## RbFeSe$_{2}$ (Immm, no. 71)
r²SCAN+rVV10 results
density-of-states mass of the electrons: 11.19 mₑ
electron mass in the lightest direction: 2.85 mₑ
electron mass in the heaviest direction: 19.84 mₑ
electrons' distance to the next band at their edge: 0.11 eV
density-of-states mass of the holes: 1.86 mₑ
hole mass in the lightest direction: 0.51 mₑ

## CsPb$_{2}$Nb$_{3}$O$_{10}$ (Pmc2$_{1}$, no. 26)
r²SCAN results
density-of-states mass of the electrons: 1.75 mₑ
electron mass in the lightest direction: 0.44 mₑ
electrons' distance to the next band at their edge: 0.00 eV
density-of-states mass of the holes: 1.99 mₑ
hole mass in the lightest direction: 0.56 mₑ
holes' distance to the next band at their edge: 0.00 eV

## GaTeCl (Pnnm)
r²SCAN results
density-of-states mass of the electrons: 1.428 mₑ
electron mass in the lightest direction: 0.20 mₑ
electron mass in the heaviest direction: 4.203 mₑ
electrons' distance to the next band at their edge: 0.12 eV
density-of-states mass of the holes: 0.845 mₑ
hole mass in the lightest direction: 0.207 mₑ

## Zr$_{2}$RhIrBi$_{2}$ (P$\bar{4}$m2, no. 115)
r²SCAN+rVV10 results
density-of-states mass of the electrons: 0.32 mₑ
electron mass in the lightest direction: 0.34 mₑ
electron mass in the heaviest direction: 0.39 mₑ
electrons' distance to the next band at their edge: 0.33 eV
density-of-states mass of the holes: 1.68 mₑ
hole mass in the lightest direction: 0.56 mₑ